DFT results

| Compound | System | Functional | Remark | Result |
|---|---|---|---|---|
| SiH3SiHSiH3 on (010)-oriented NiSi with a mixed Ni/Si terminating layer (crystal axes chosen so that b < a < c) | - | optB88-vdW//rev-vdW-DF2 | the same calculation in rev-vdW-DF2 missed its lab check; the surface itself rearranges; a bond is so stretched that an adsorbate may be little more than its pieces; some starts fell apart, so it may be short-lived | formation energy (against SiH4(g) and H2(g)) -1.66 eV |
| Al(iPr-amd)Cl adsorbed on Al/Ni-terminated NiAl(110) | iPr-amd: N,N'-diisopropylacetamidinate | RPBE//rev-vdW-DF2 | the same calculation in rev-vdW-DF2 missed its lab check | formation energy (against Al(s), CH4(g), NH3(g), HCl(g) and H2(g)) 6.00 eV |
| Ru(cyclo[C(C(CH3)2)CHCHC(CH3)CHCH])(tmm) adsorbed on Ru(0001) | tmm: trimethylenemethane | RPBE//rev-vdW-DF2 | the same calculation in rev-vdW-DF2 missed its lab check | formation energy (against Ru(s), CH4(g) and H2(g)) 15.66 eV |
| interstitial H near the interface of HfO2 on In-terminated InP(001) | 0.1 Å into the amorphous HfO2 from interface 2, the lower cation-terminated (001) face of InP against HfO2, bonded to 1 O at charge +1, bonded to 1 O at charge -1, Fermi level at the VBM of InP, against H2 molecules | HSE06 | one site in one model; includes a wider rearrangement of the stack; the H stays a proton, with its electrons on the stack's own atoms; not checked against measurements | formation energy (charge -1) 1.37 eV |
| cyclo-C(CH3)CH2CH2CH2CH2_ads at the Rh(211) surface | - | rev-vdW-DF2 | this method missed its lab check | formation energy (against CH4(g) and H2(g)) 3.44 eV |
| interstitial N2 molecule in In2O3 (amorphous) | relative to N2 gas with EF at the conduction band minimum, for a void-adjacent site whose q = 0 configuration is molecular N2 with neither N metal-bound | HISS | a learned potential made the glass; not checked against measurements; without dispersion; one site in one model | formation energy (charge 0) 0.96 eV |
| F_i in a-In-Ga-Zn-O (In:Ga:Zn = 2:1:1) | site-averaged, EF at the CBM, relative to ½F2 | HSE06 (relaxed in HSE06) | a learned potential made the glass; not checked against measurements | formation energy (charge -1) -2.97 eV |
| C2H5/Mo(110) | - | RPBE//rev-vdW-DF2 | the same calculation in rev-vdW-DF2 missed its lab check | formation energy (against CH4(g) and H2(g)) 1.32 eV |
| N on O's site in amorphous In-Ga-Zn oxide (In:Ga:Zn = 1:1:4) | at an O site originally bonded to Zn at 1.94 Å, Zn at 1.99 Å, Zn at 2.01 Å, Zn at 2.02 Å, Fermi level at the conduction band minimum, against ½N2 and ½O2 | DD-PBE0 | a learned potential made the glass; not checked against measurements, and a related check on crystals missed; one site in one model; may include the glass's own relaxation | formation energy (charge -1) 3.45 eV |
| an O vacancy near the interface of SiO2 on 4H-SiC(11-20) | 2.2 Å into the amorphous SiO2 from interface 2, at a site bonded to 2 Si, Fermi level at the VBM of 4H-SiC, against O2 molecules | HSE06 | one site in one model; not converged with the cell's size; not checked against measurements | formation energy (charge +2) 6.41 eV |
| single absorbed water molecule in amorphous Ga2O3 (as H2O or 2 OH) | at a site beside a void where it rests at charge 0 as two hydroxyls, with O bonded to Ga at 1.90 Å, Ga at 1.92 Å, and O bonded to Ga at 1.87 Å, Ga at 2.25 Å, Fermi level at the conduction band minimum, against water vapour | r2SCAN | a learned potential made the glass; not checked against measurements, and a related check on crystals missed; without dispersion; one site in one model | formation energy (charge 0) -1.40 eV |
| CH3CH2CH2 adsorbed on the Al-terminated (110) surface of γ-TiAl | - | rev-vdW-DF2 | this method missed its lab check | formation energy (against CH4(g) and H2(g)) 1.84 eV |
| SiICH3 adsorbed on the (110) facet of Mo5Si3 with Si as the terminating layer | - | RPBE//rev-vdW-DF2 | the same calculation in rev-vdW-DF2 missed its lab check | formation energy (against CH4(g), SiH4(g), HI(g) and H2(g)) -0.78 eV |
| Rh(C2H4)* on Al/Rh-terminated RhAl(110) | - | optB88-vdW//rev-vdW-DF2 | the same calculation in rev-vdW-DF2 missed its lab check | formation energy (against Rh(s), CH4(g) and H2(g)) 1.89 eV |
| CH2C(O)CHCC adsorbed on the (111) facet of CoSi2 with Si as the terminating layer | - | r2SCAN+rVV10//rev-vdW-DF2 | the same calculation in rev-vdW-DF2 missed its lab check | formation energy (against CH4(g), H2O(g) and H2(g)) 7.10 eV |
| Ni(CH3CH(CH3)NCHCHNC(CH3)CH3)(iPr-dad) adsorbed on Ni(111) | iPr-dad: 1,4-diisopropyl-1,4-diazabutadiene | rev-vdW-DF2 | this method missed its lab check | formation energy (against Ni(s), CH4(g), NH3(g) and H2(g)) 12.81 eV |
| atomic H adsorbed on Si-terminated IrSi(011) (axes b < a < c) | - | RPBE//rev-vdW-DF2 | the same calculation in rev-vdW-DF2 missed its lab check | formation energy (against H2(g)) -0.23 eV |
| cyclo[C(CH3)(Si)CHCHCHCH] on Si-terminated PtSi(011) (axes b < a < c) | - | r2SCAN+rVV10//rev-vdW-DF2 | the same calculation in rev-vdW-DF2 missed its lab check | formation energy (against CH4(g), SiH4(g) and H2(g)) 5.75 eV |
| incorporated water (one molecule, as H2O or two hydroxyls) in amorphous In-Ga-Zn-O with [In]:[Ga]:[Zn] = 4:1:1 | at a site beside a void where it rests at charge 0 as two hydroxyls, with O bonded to In at 2.29 Å, In at 2.30 Å, In at 2.36 Å, and O bonded to In at 2.16 Å, In at 2.26 Å, In at 2.29 Å, Fermi level at the conduction band minimum, against water vapour | HSE06 | a learned potential made the glass; not checked against measurements, and a related check on crystals missed; without dispersion; one site in one model; includes a lasting rearrangement of the glass | formation energy (charge 0) -1.14 eV |
| CoCp adsorbed on Co(0001) | - | RPBE//rev-vdW-DF2 | the same calculation in rev-vdW-DF2 missed its lab check | formation energy (against Co(s), CH4(g) and H2(g)) 6.48 eV |
| interstitial N2 molecule in a-InGaZnO of composition In:Ga:Zn = 2:3:1 | relative to N2 gas with EF at the conduction band minimum, for a void-adjacent site whose q = 0 configuration is molecular N2 with neither N metal-bound | DD-PBE0 | a learned potential made the glass; not checked against measurements; without dispersion; one site in one model | formation energy (charge 0) 0.20 eV |
| substitutional nitrogen impurity (N_O) in an amorphous oxide of In and Ga in the atomic ratio 1:1 | O site, pre-defect bonds 1.88/1.90 Å to Ga and 2.18 Å to In, EF = EC, vs. ½N2 and ½O2 | DD-PBE0 | a learned potential made the glass; not checked against measurements, and a related check on crystals missed; a single hole may be bound too weakly; one site in one model; may include the glass's own relaxation | formation energy (charge 0) 4.59 eV |
| SiICH3 adsorbed on Si/Ti-terminated Ti5Si3(0001) | - | RPBE//rev-vdW-DF2 | the same calculation in rev-vdW-DF2 missed its lab check; its magnetic state may differ from rev-vdW-DF2's; the program warned about an electronic state | formation energy (against CH4(g), SiH4(g), HI(g) and H2(g)) -1.31 eV |
| oxygen interstitial (O_i) in amorphous InGaZnO4 | at a site where it rests at charge 0 as a peroxide ion, with O bonded to Ga at 1.91 Å, Ga at 2.08 Å, and O bonded to Zn at 2.00 Å, In at 2.17 Å, Fermi level at the conduction band minimum, against ½O2 | r2SCAN | a learned potential made the glass; not checked against measurements, and a related check on crystals missed; one site in one model | formation energy (charge 0) 0.87 eV |
| oxygen vacancy near the a-SiO2/a-InGaZnO4 interface (model 2) | interface 2, depth 5.5 Å into a-InGaZnO4, CN(Ga) = 3, CN(In) = 1, Fermi energy at the a-InGaZnO4 VBM, molecular O2 as reference | HISS | one site in one model; not converged with the cell's size; not checked against measurements | formation energy (charge +1) 0.93 eV; formation energy (charge 0) 4.33 eV |
| N_O in amorphous In-Ga-Zn-O (In:Ga:Zn = 1:2:1) | O site, pre-defect bonds 1.87/1.91 Å to Zn and 1.99 Å to In, EF = EC, vs. ½N2 and ½O2 | HISS | a learned potential made the glass; not checked against measurements, and a related check on crystals missed; a single hole may be bound too weakly; one site in one model; includes a lasting rearrangement of the glass | formation energy (charge 0) 4.23 eV |
| O_i in a-In-Ga-Zn-O (In:Ga:Zn = 5:1:6) | at a site where it rests at charge 0 as a peroxide ion, with O bonded to In at 2.20 Å, In at 2.28 Å, In at 2.55 Å, and O bonded to In at 2.23 Å, In at 2.28 Å, Zn at 2.40 Å, Fermi level at the conduction band minimum, against ½O2 | HSE06 | a learned potential made the glass; not checked against measurements, and a related check on crystals missed; one site in one model | formation energy (charge 0) 0.78 eV |
| F_i defect in amorphous In-Zn oxide, cation ratio In:Zn = 2:1 | site of a three-coordinate fluoride anion at charge -1, F bound to two In atoms at 2.10 and 2.47 Å and one Zn at 2.22 Å, Fermi energy at the conduction band edge, with respect to ½F2 | DD-PBE0 | a learned potential made the glass; not checked against measurements; one site in one model; includes a lasting rearrangement of the glass | formation energy (charge -1) -3.05 eV |
| Sc(C2H5)Br2 adsorbed on Al/Sc-terminated Al3Sc(111) | - | optB88-vdW//rev-vdW-DF2 | the same calculation in rev-vdW-DF2 missed its lab check | formation energy (against Sc(s), HBr(g), CH4(g) and H2(g)) -4.48 eV |
| SiHCH3 adsorbed on Si-terminated TiSi2(111) (Strukturbericht C54) | - | rev-vdW-DF2 | this method missed its lab check | formation energy (against CH4(g), SiH4(g) and H2(g)) -0.19 eV |
| CH3NCH adsorbed on the (110) facet of Mo3Si with Si as the terminating layer | - | rev-vdW-DF2 | this method missed its lab check | formation energy (against CH4(g), NH3(g) and H2(g)) 1.88 eV |
| PH2 adsorbed on Si-terminated NiSi2(111) | - | optB88-vdW//rev-vdW-DF2 | the same calculation in rev-vdW-DF2 missed its lab check | formation energy (against PH3(g) and H2(g)) -0.79 eV |